| crystal | space group | functional | density [g/cm³] | mean distance to the nearest neighbour [Å] | lattice constant a [Å] | mean distance from the Hf site to its 2 nearest neighbours [Å] |
|---|---|---|---|---|---|---|
| Hf3GaC | Pm-3m | r²SCAN | 11.80 | 2.398 | 4.429 | 2.214 |